Simulation summary

crystal & symmetry & case & method & remark & result \\
\hline
H segregated interstitially to the Σ9 (114)[11̄0] STGB in bcc Mo & - & areal density of 1 H per 0.21 nm² of interface, extension normal to the interface at 0 K, in-plane cell vectors frozen, 36-site bicrystal, minimum width 4.5 Å, interfaces 14 Å apart, strain relative to the H-free bicrystal length, tensile stress positive & RPBE & not fully relaxed & normal stress (at 15% strain) 15.0 GPa \\
pseudomorphic Mo/Al(100) & - & - & r²SCAN+rVV10 & this method missed its lab check on wetting & energy per atom to add monolayer 1 from the unstrained bulk metal (negative if it wets) 1.12 eV; energy per atom to add monolayer 2 from the unstrained bulk metal 0.49 eV; energy per atom to add monolayer 3 from the unstrained bulk metal 0.46 eV; change in surface energy from the first monolayer, against the bulk metal 2.26 J/m²; binding energy per atom of the first monolayer against free atoms (positive if bound) 4.87 eV; energy per atom to bury the first monolayer under the substrate's top layer -0.99 eV \\
CH₃CH(CH₃)N + O → CH₃C(CH₃)N + OH reaction with all species adsorbed on Cu(111) & - & - & harmonic transition-state theory on optB88-vdW//rev-vdW-DF2 & the same calculation in rev-vdW-DF2 missed its lab check on barriers & log10 of the forward rate constant in s⁻¹ (200 °C, per site at unit coverages) 4.8; log10 of the forward rate constant in s⁻¹ (300 °C, per site at unit coverages) 6.3; log10 of the forward rate constant in s⁻¹ (400 °C, per site at unit coverages) 7.4; log10 of the backward rate constant in s⁻¹ (300 °C, per site at unit coverages) -0.8 \\
[TaO(H₃SiO₄)(OH)₃(H₂O)]⁻ anion in water & - & distorted octahedral, singlet, ligand bound by 1 O, protonated at O ×3; ligand, in any protonation state: silicate & B3LYP-D4/C-PCM with no outer waters & - & highest harmonic wavenumber 3833 cm-1 \\
the reaction AlH(CH3)2I* → Al(CH3)2I* + H* on Al-terminated Al3Ti(110) & - & - & harmonic transition-state theory on optB88-vdW//rev-vdW-DF2 & the same calculation in rev-vdW-DF2 missed its lab check on barriers; a bond is so stretched that an adsorbate may be little more than its pieces & log10 of the forward rate constant in s⁻¹ (200 °C) 10.4; log10 of the forward rate constant in s⁻¹ (300 °C) 10.8; log10 of the forward rate constant in s⁻¹ (400 °C) 11.0 \\
tetragonal hafnium silicate & I4₁/amd & N_{O} center, charge +2, spin 1/2, about C1 symmetry, nucleus: O with 1 N at 1.41 Å, 1 Si at 1.77 Å and 2 Hf at 2.46 to 2.49 Å, 1.41 Å from the atom with the most spin & DD-PBE0 on HSE06 geometries & a lower, rearranged state exists & isotropic ¹⁷O hyperfine coupling a -15.5 MHz; axial ¹⁷O hyperfine coupling b (A∥ = a + 2b) -14.2 MHz; quadrupole coupling eQVzz/h of ¹⁷O -13.0 MHz; net spin on the atom (in its Voronoi cell) 0.066 electrons \\
Ga + Cd system (two neutral atoms in free space) & - & lowest-energy state found, zero impact parameter, as a function of c.m. collision energy & scalar-relativistic PBE0 & not checked against measurements & distance of closest approach (at 1000 eV) 0.630 Å; distance of closest approach (at 3000 eV) 0.4551 Å \\
fluorine-functionalized amorphous HfO₂ at a coverage of 6.7 F/nm² & - & reaction BuSH → SBu* + H* (by S-H scission; BuSH = butanethiol), 1.19 nm² supercell & ωB97M-V//r²SCAN+rVV10 & r2SCAN+rVV10 missed its lab check on barriers; includes a rearrangement of the surface; one patch of a glass that a learned potential made; the slab has a lower form & activation barrier (from the adsorbed state) 0.95 eV \\
amorphous In-Ga-Zn oxide (In:Ga:Zn = 3:1:2) & - & In atom (neighbours O at 2.13, 2.13, 2.17, 2.21 and 2.23 Å; H at 1.87 Å; nearest metal Ga at 3.12 Å; 1.87 Å from the defect) at interstitial H (charge 0; as H on metal; nearest metals Zn at 1.7 Å, In at 1.9 Å, In at 2.8 Å, Zn at 2.9 Å and Zn at 3.0 Å) & HSE06 on r²SCAN geometries & a learned potential made the glass; the structure isn't a minimum in HSE06; this method's Ga and In couplings were 30 to 70% too small in two measured radicals; the isotropic part lacks core polarization; this form is never the stable one in HSE06 & isotropic ¹¹⁵In hyperfine coupling -96.0 MHz; principal ¹¹⁵In hyperfine value (smallest in size) -41.0 MHz; principal ¹¹⁵In hyperfine value (middle in size) -122 MHz; principal ¹¹⁵In hyperfine value (largest in size) -126 MHz \\
an 8-layer stack of MoSe2 in AbA BcB CaC AbA BcB CaC AbA BcB stacking & - & sites lettered from the bottom, anions in capitals & rev-vdW-DF2 & not checked against measurements & mean electrostatic potential at layer 8's atoms minus layer 7's (from the bottom) -63.9 mV \\
SiO₂(101) (α-cristobalite, 4.9 single silanols/nm²) & - & band of the C-H stretch of CH bonded to two C and Ru (5 modes per cell) at the reacting site after the step O-H* + RuCp2 → O-Ru(C5H5)* + CpH, cell area 1.6 nm² & r²SCAN+rVV10 & not checked against measurements; the product may have lower forms & infrared intensity (per cell, field normal to the surface) 2.8 km/mol \\
(325̄2) twin grain boundary in hcp hafnium & - & - & PBEsol + spin-orbit coupling + Landauer transport & the same calculation in r2SCAN missed its lab check; a lower structure may exist; may depend on the cell's size & specific resistance 2.39 fΩ m²; mean electron reflection probability 54.9 %; Landauer conductance per area 0.2300 ×10¹⁵ S/m² \\
(2×2)-O/Ru(0001) (0.25 ML, hcp hollow) & - & N atom (in C6H18N3Ti; bonded to 2 C and Ti, and to Ru of the surface) of the adsorbed product of the step Ti(NMe2)4 → Ti(NMe2)3* + NMe2*, surface coverage 0.99 nm⁻² & r²SCAN on r²SCAN+rVV10 geometries & the product may have lower forms & Bader charge of N (ground state) -1.17 e; Bader charge of N (with the core hole, counting its charge) -1.17 e; adsorbate's gain of Bader electrons with the core hole (which overstates the charge transfer) 0.66 \\
the reaction O2* → 2 O* on Rh(111) precovered with 6.0 O per nm² & - & 1.01 nm² cell & rev-vdW-DF2 & not checked against measurements & reaction energy (each species adsorbed separately) -1.97 eV \\
(101̄1)[12̄10] symmetric tilt GB in hcp Os & - & - & r²SCAN + Landauer transport & this method missed its lab check & specific resistance 0.354 fΩ m²; mean electron reflection probability 32.1 %; Landauer conductance per area 0.9058 ×10¹⁵ S/m² \\
diamond-cubic germanium & Fd3̄m & W_{Ge} center, lowest-energy configuration for each charge state & r2SCAN meta-GGA & the spin is unsure & lowest principal value of the elastic dipole (positive if it expands the crystal) (charge -1, Fermi level at the valence band top) 1.3 eV; middle principal value of the elastic dipole (positive if it expands the crystal) (charge -1, Fermi level at the valence band top) 1.3 eV; highest principal value of the elastic dipole (positive if it expands the crystal) (charge -1, Fermi level at the valence band top) 3.1 eV \\
gaseous TiF2Cl⁻ & - & triplet, anion of: chlorodifluorotitanium & ωB97X-D3(BJ) & a ground state's spin is unsure & harmonic wavenumber (mode 1 of 6 in ascending order) 92 cm-1; harmonic wavenumber (mode 2 of 6 in ascending order) 112 cm-1; harmonic wavenumber (mode 3 of 6 in ascending order) 144 cm-1; harmonic wavenumber (mode 4 of 6 in ascending order) 329 cm-1; harmonic wavenumber (mode 5 of 6 in ascending order) 545 cm-1; harmonic wavenumber (mode 6 of 6 in ascending order) 599 cm-1 \\
gas-phase oxidative addition CoCp(CO) + SiH4 → CoH(SiH3)Cp(CO) & - & - & ωB97X-D3(BJ) & - & Si-H distance (broken bond, in the product) 2.09 Å; Si-H Mayer bond order (broken bond, in the product) 0.18; Co-Si distance (new bond in the product) 2.21 Å; Co-Si Mayer bond order (new bond in the product) 0.76; Co-H distance (new bond in the product) 1.46 Å; Co-H Mayer bond order (new bond in the product) 0.69 \\
the transition state of the gas-phase ligand exchange Cu(acac)2 + Zn(C2H5)2 → Cu(C2H5)(acac) + Zn(C2H5)(acac) & - & doublet path; acac: acetylacetonate & ωB97X-D3(BJ) & - & magnitude of the imaginary frequency 63 cm-1; total Hirshfeld charge on the first reactant's atoms 0.11 e; net spin population on the first reactant's atoms 0.95 \\
reaction C2H6* → 2 CH3* on Si/Ti-terminated C54-TiSi2(131) (axes a < b < c) & - & - & harmonic transition-state theory on RPBE//rev-vdW-DF2 & - & log10 of the forward rate constant in s⁻¹ (200 °C) -13.3; log10 of the forward rate constant in s⁻¹ (300 °C) -8.9; log10 of the forward rate constant in s⁻¹ (400 °C) -5.8; log10 of the backward rate constant in s⁻¹ (300 °C, per site at unit coverages) -5.6; log10 of the reaction probability per collision from the gas (300 °C) -23.8 \\
O-site F in amorphous In-Ga mixed oxide ([In]:[Ga] = 2:1) & - & O site, originally CN = 3 with r(O–Ga) = 1.85, 1.87 Å and r(O–In) = 2.30 Å, EC − EF = 0, w.r.t. ½F₂ and ½O₂ & r2SCAN meta-GGA & a learned potential made the glass; not checked against measurements; one site in one model; may include the glass's own relaxation & formation energy (charge +1) -1.29 eV \\
polar orthorhombic (Pca21) HfO2 with Y on 12.5% of the cation sites and compensating vacancies on 3.12% of the O sites & - & (001) film at 0% biaxial strain, one quasi-random Hf28Y4O62 cell, single domain, axis 1 the long one and 3 along the polarization as counted from fluorite & r2SCAN meta-GGA & not checked against measurements & piezoelectric constant e33 -0.77 C/m²; piezoelectric constant e31 -0.76 C/m²; piezoelectric constant e32 -1.06 C/m²; piezoelectric constant e15 0.02 C/m²; piezoelectric constant e24 0.60 C/m² \\
the transition state for diffusion of N into the Si-terminated ZrSi2(021) surface & - & axes c < a < b, 1.6 N atoms/nm², between its most stable site on the surface and that up to 2.58 Å deep & rev-vdW-DF2 & - & largest displacement of a host atom 1.53 Å; strain energy of the host lattice 1.69 eV \\
a-Al₂O₃ (7.2 OH/nm²) & - & reaction O-H* + HfCl4 → O-HfCl3* + HCl, supercell area 1.11 nm², p_gas = 10 Pa & transition-state theory on ωB97M-V//r²SCAN+rVV10 & r2SCAN+rVV10 missed its lab check on sticking probabilities; one patch of a glass that a learned potential made; other bonds change too; the saddle may be that of another motion; the slab has a lower form & log10 of the reverse rate constant in s⁻¹ (250 °C) 12.7; log10 of the reaction probability per collision (250 °C) 0.0 \\
N_O in amorphous In-Ga-Zn-O (In:Ga:Zn = 2:1:1) & - & EF at CBM, vs. ½N₂ and ½O₂, original O-site coordination: 1 Zn (1.94 Å) + 3 In (2.12, 2.14, 2.19 Å) & r2SCAN meta-GGA & a learned potential made the glass; not checked against measurements, and a related check on crystals missed; a single hole may be bound too weakly; one site in one model & formation energy (charge 0) 4.95 eV \\
ScSi & Cmcm & Sc vacancy & RPBE + transition-state theory with r²SCAN vibrations & the same calculation in r2SCAN missed its lab check on diffusion in compounds & log10 of the defect's own diffusion coefficient in cm²/s at 300 °C (along c) -19.7 \\
gas-phase ion-pair formation e⁻ + 1,3-C4F6 → CF2CFCFCF⁺ (rearranged) + F⁻ + e⁻ & - & parent molecule: hexafluoro-1,3-butadiene & r²SCAN-D4//ωB97X-D3(BJ) & not checked against measurements & thermochemical threshold energy at 0 K 9.23 eV \\
the first intermediate in the aqueous cleavage of the Si-O bond of Si(OSiH3)(OH)F-OSiH3 (a cluster model of SiO2) by HF with H3O⁺ & - & 3 further explicit waters, etchant at 1 mol/L, its parts already together, associative path; at this point: adduct & B3LYP-D4/C-PCM & - & Si-O distance (bond to the leaving group) 1.687 Å \\
amorphous In-Ga-Zn oxide (In:Ga:Zn = 2:1:3) & - & O atom (bonded to 2 In, 1 Ga and 1 Zn; 3.31 Å from the defect) at an O vacancy holding one H (charge +1; as H on metal; the missing O was bonded to 2 In and 1 Zn; nearest metals Zn at 1.8 Å, In at 2.0 Å, In at 2.3 Å, In at 3.3 Å and Zn at 3.5 Å) & HSE06 on r²SCAN geometries & such values missed their lab check; a learned potential made the glass & quadrupole coupling C_Q of ¹⁷O 3.80 MHz \\
underdense amorphous InGaZnO₄ of density 5.53 g/cm³ & - & Zn atom (neighbours O at 1.89, 1.93 and 2.14 Å; H at 1.67 Å; nearest metal Zn at 2.80 Å; 1.67 Å from the defect) at an O vacancy holding one H (charge -1; as H on metal; the missing O was bonded to 1 In and 2 Zn; nearest metals Zn at 1.2 Å, In at 1.9 Å, Zn at 2.1 Å, Ga at 3.1 Å and Zn at 3.7 Å) & LAK on r²SCAN geometries & such values missed their lab check; a learned potential made the glass; metals trap two of the electrons, and in HSE06 such forms are almost never as stable as charge +1; includes a lasting rearrangement of the glass & quadrupole coupling C_Q of ⁶⁷Zn 23.2 MHz; field-gradient asymmetry η 0.35 \\
gas-phase dissociative electron attachment e⁻ + Mo(vinyl)F5 → MoF5 + C2H3⁻ & - & - & r²SCAN-D4//ωB97X-D3(BJ) & not checked against measurements & thermochemical threshold energy at 0 K 1.12 eV \\
gas-phase electron-impact dissociative ionization In(OH)₂ + e⁻ → OH⁺ + In(OH) + 2e⁻ & - & - & r²SCAN-D4//ωB97X-D3(BJ) & not checked against measurements & thermochemical threshold energy at 0 K 14.86 eV \\